Computed values

shorted PbZr0.5Ti0.5O3-based FeCAP (P4mm phase, (001) orientation) with Pt(001) electrodes, 16 cation planes thick, ending in (Zr,Ti)O2 below and PbO above, ordered alloy, fcc Pt strained to fit the film, abrupt single-domain model, polarized toward the top interface, at the interface that the polarization points toward | r2SCAN+rVV10 (remark: not checked against measurements) | out-of-plane separation Δz between the film's outermost cations and the electrode's terminating plane 2.65 Å | out-of-plane buckling of the electrode's atomic layer adjacent to the film 0.01 Å | Bader charge per unit area of the electrode half nearer the interface -1.92 e/nm² | mean O Bader charge (outermost O sites of the film) -1.20 e | largest outward offset of the film's O from its terminal cation layer -0.46 Å
shorted metal/ZnO/metal structure ((0001)-oriented wurtzite film, Zr(0001) electrodes), 8 cation planes thick, hcp Zr strained to fit the film, single domain, at the interface that the polarization points away from | r2SCAN+rVV10 (remark: not checked against measurements; an interface reacted) | out-of-plane separation Δz between the film's outermost cations and the electrode's terminating plane 3.94 Å | out-of-plane buckling of the electrode's atomic layer adjacent to the film 0.00 Å | Bader charge per unit area of the electrode half nearer the interface 15.84 e/nm² | mean O Bader charge (outermost O sites of the film) -1.34 e | largest outward offset of the film's O from its terminal cation layer 3.09 Å
shorted capacitor of polar (Pca21) Hf0.5Zr0.5O2 (001) on Ti-ended TiN(111) and under Nb-ended NbN(111), 8 cation planes thick, ordered alloy, rock-salt TiN and rock-salt NbN strained to fit the film, abrupt single-domain model, polarization counted from cubic fluorite, polarized toward the top interface, at the interface that the polarization points toward | r2SCAN+rVV10 (remark: not checked against measurements; an electrode reconstructed; the film reconstructed here) | out-of-plane separation Δz between the film's outermost cations and the electrode's terminating plane 2.65 Å | out-of-plane buckling of the electrode's atomic layer adjacent to the film 0.35 Å | Bader charge per unit area of the electrode half nearer the interface 2.63 e/nm² | mean O Bader charge (outermost O sites of the film) -1.34 e | largest outward offset of the film's O from its terminal cation layer 1.39 Å
short-circuited Mo(110)/wurtzite Al0.67Sc0.33N(0001)/Mo(110) capacitor, 8 cation planes thick, ordered alloy with zigzag chains of the rarer cation, bcc Mo strained to fit the film, single domain, with 1/3 O added for each outermost cation at its top interface, polarized toward the top interface, at the interface that the polarization points away from | r2SCAN+rVV10 (remark: not checked against measurements; an interface reacted) | out-of-plane separation Δz between the film's outermost cations and the electrode's terminating plane 2.55 Å | out-of-plane buckling of the electrode's atomic layer adjacent to the film 0.29 Å | Bader charge per unit area of the electrode half nearer the interface 3.32 e/nm² | mean N Bader charge (outermost N sites of the film) -2.01 e | largest outward offset of the film's N from its terminal cation layer 0.86 Å
tetragonal P4mm KNbO3(001) slab between two TiN(001) contacts held at the same potential, 17 cation planes thick, ending in KO, rock-salt TiN strained to fit the film, started as one domain, polarity named as it started, at the interface that the polarization points away from | r2SCAN+rVV10 (remark: not checked against measurements; the electrode is strained by up to 6.0%; the film split into two opposed domains, so its polarization and field are only means) | out-of-plane separation Δz between the film's outermost cations and the electrode's terminating plane 2.67 Å | out-of-plane buckling of the electrode's atomic layer adjacent to the film 0.89 Å | Bader charge per unit area of the electrode half nearer the interface 3.03 e/nm² | mean O Bader charge (outermost O sites of the film) -1.21 e | largest outward offset of the film's O from its terminal cation layer 0.38 Å
shorted parallel-plate capacitor made of (0001)-oriented WZ Al0.67Sc0.33N and (111)-oriented, titanium-terminated TiN electrodes, 8 cation planes thick, ordered alloy with zigzag chains of the rarer cation, rock-salt TiN strained to fit the film, abrupt single-domain model, with Hf in place of all the outermost cations at its top interface, polarized away from the top interface, at the interface that the polarization points away from | r2SCAN+rVV10 (remark: not checked against measurements; the electrode is strained by up to 5.6%) | out-of-plane separation Δz between the film's outermost cations and the electrode's terminating plane 2.71 Å | out-of-plane buckling of the electrode's atomic layer adjacent to the film 0.02 Å | Bader charge per unit area of the electrode half nearer the interface 7.66 e/nm² | mean N Bader charge (outermost N sites of the film) -1.83 e | largest outward offset of the film's N from its terminal cation layer 1.36 Å
short-circuited TiN(111)/Pca2_1-HfO2(001)/TiN(111) heterostructure with each electrode terminated by its Ti plane, 8 cation planes thick, rock-salt TiN strained to fit the film, abrupt single-domain model, polarization counted from cubic fluorite, with 1/2 O removed and 1/2 N added for each outermost cation at its top interface, polarized toward the top interface, at the interface that the polarization points away from | r2SCAN+rVV10 (remark: not checked against measurements) | out-of-plane separation Δz between the film's outermost cations and the electrode's terminating plane 2.75 Å | out-of-plane buckling of the electrode's atomic layer adjacent to the film 0.19 Å | Bader charge per unit area of the electrode half nearer the interface 6.21 e/nm² | mean O Bader charge (outermost O sites of the film) -1.40 e | largest outward offset of the film's O from its terminal cation layer 1.65 Å